Zn3As2O8 (P21/c), 300 K / r2SCAN meta-GGA / a-axis lattice thermal conductivity of a single 100 nm grain: 1.5 W/m·K / b-axis lattice thermal conductivity of a single 100 nm grain: 0.86 W/m·K / intragrain lattice thermal conductivity along c for a grain size of 100 nm: 1.1 W/m·K
Ga2Se5 (I4/m) / r²SCAN + spin-orbit coupling / undoped a-axis Seebeck coefficient at 900 K: -238 μV K⁻¹ / Seebeck tensor component Scc at 900 K without doping: -714 μV K⁻¹
MoWFe2Sr4O12 (P-1) / HSE06 hybrid DFT / ε_inf: 6.79 / refractive index (RI): 2.61 / n_max − n_min: 0.316 / sub-bandgap reflectance: 0.198 / electronic polarizability volume: 39.1 Å³ per formula unit
SnCaF6 (R-3), 300 K / r2SCAN meta-GGA / a-axis phonon thermal conductivity κph: 1.2 W/m·K / b-direction phonon thermal conductivity kph: 1.2 W/m·K / κ_lat (c axis): 1.5 W/m·K